DFT results

compound	space group	theory	volume [Å³/atom]
WAlC2	P63/mmc	r²SCAN	9.8
Nb1 O5 V1	No. 9	r²SCAN+U	14.4
K2Pt2Ge	P-3m1	r²SCAN	34.0
Ag3 Ta1 Te4	No. 215	r²SCAN+rVV10	32.2